First-principles data

Tl<sub>3</sub>NdSb<sub>2</sub>Se<sub>6</sub> [C2/m] | hybrid DFT (HSE06) (remark: 4f levels left out) | computed minimum vertical gap between the valence and conduction bands: 1.33 eV | computed E<sub>g</sub> (with SOC): 0.99 eV | computed E<sub>g</sub>^dir (with SOC): 1.19 eV
C<sub>16</sub>H<sub>10</sub>AgClN<sub>4</sub>O<sub>6</sub> [P-1] | hybrid DFT (HSE06) | computed minimum vertical gap between the valence and conduction bands: 3.51 eV | computed E<sub>g</sub> (with SOC): 3.46 eV
ZnFe(CO<sub>3</sub>)<sub>2</sub> [P-1] | hybrid DFT (HSE06) | computed minimum vertical gap between the valence and conduction bands: 4.00 eV
Ba<sub>2</sub>AgSb [Fm-3m] | hybrid DFT (HSE06) | computed minimum vertical gap between the valence and conduction bands: 0.90 eV | computed E<sub>g</sub> (with SOC): 0.47 eV | computed E<sub>g</sub>^dir (with SOC): 0.89 eV
ordered LaBr<sub>0.5</sub>Cl<sub>2.5</sub> [Pm] | hybrid DFT (HSE06) | computed minimum vertical gap between the valence and conduction bands: 5.42 eV | computed E<sub>g</sub> (with SOC): 5.34 eV | computed E<sub>g</sub>^dir (with SOC): 5.34 eV
BaLaGaSe4 [P21/m] | r2SCAN+rVV10 | computed minimum vertical gap between the valence and conduction bands: 1.86 eV
Ag<sub>2</sub>PbP<sub>2</sub>O<sub>7</sub> [P-1] | DFT (r2SCAN) | computed minimum vertical gap between the valence and conduction bands: 2.89 eV | computed E<sub>g</sub> (with SOC): 2.70 eV
Sr<sub>3</sub>PBr<sub>3</sub> [I4<sub>1</sub>32] | hybrid DFT (HSE06) | computed minimum vertical gap between the valence and conduction bands: 2.74 eV | computed E<sub>g</sub> (with SOC): 2.71 eV
RbAg2MnCl6 [P-1] | hybrid DFT (HSE06) | computed minimum vertical gap between the valence and conduction bands: 0.20 eV
Y<sub>2</sub>GeMoO<sub>8</sub> [I-4] | GW (G0W0@r2SCAN) | computed minimum vertical gap between the valence and conduction bands: 4.71 eV | quasiparticle weight at the valence band maximum: 0.76 | quasiparticle residue at the bottom of the conduction band: 0.78 | computed E<sub>g</sub> (with SOC): 4.61 eV | computed E<sub>g</sub>^dir (with SOC): 4.71 eV
ZrOSe [P4/nmm] | DFT (r2SCAN) | computed minimum vertical gap between the valence and conduction bands: 1.01 eV
K<sub>2</sub>Zr<sub>2</sub>O<sub>5</sub> [Pnna] | hybrid DFT (HSE06) | computed minimum vertical gap between the valence and conduction bands: 5.62 eV | computed E<sub>g</sub> (with SOC): 5.62 eV